With DFT-r2SCAN, we obtain for NNb in Fm-3m (in hydrostatic tension) (remark: in r2SCAN the structure is unstable, or nearly so, even before it's strained) a length of the most stretched Nb–N bond at 0% mean linear strain of 2.206 Å, a length of the most stretched Nb–N bond at 0.8% mean linear strain of 2.223 Å, a length of the most stretched Nb–N bond at 2% mean linear strain of 2.250 Å, a length of the most stretched Nb–N bond at 4% mean linear strain of 2.294 Å, a length of the most stretched Nb–N bond at 6% mean linear strain of 2.338 Å and a length of the most stretched Nb–N bond at 8% mean linear strain of 2.382 Å.